Simulation summary

[PET-OMAD-S+D3(BJ) (machine-learned potential)] In₄Se₃S in P3m1: bulk elastic modulus = 36 GPa
[RPBE] WNbS₂Se₂, two-dimensional structure, -1.5% biaxial strain in its plane (remark: doubtful): work function φ = 5.6 eV
[MACE-MPA-0 (machine-learned potential)] L12 NiFe₃: bulk elastic modulus = 131 GPa
[DFT-LDA] magnesium nickel oxide (Mg₃NiO₄) in Pm3̄m (remark: not the ground state): bulk elastic modulus = 190 GPa